Simulation summary

Crystal & Space group & Case & Method & Result \\
\hline
strontium zinc molybdenum oxide Sr₂ZnMoO₆ & I4/m & small electron polaron & r2SCAN meta-GGA & trapping energy 0.37 eV; level below conduction band 1.21 eV; distortion energy 0.84 eV \\
Na₂Li(NH₂)₃ & P4₂/m & self-trapped hole (STH) & r2SCAN meta-GGA & trapping energy 0.92 eV; level above valence band 2.34 eV; distortion energy 1.42 eV; hopping barrier 0.36 eV \\